Simulation summary

When L12 TiPt3 in Pm-3m (+2% uniaxial strain along [111]) is calculated with HSE06, the calculated energy band gap is 0.00 eV.
We ran r²SCAN on CaTiF6 in Fm-3m (-1% uniaxial strain along [110]) and found that its E_strain is 0.185 meV atom⁻¹ and its uniaxial tensile stress (negative in compression) is -0.337 GPa.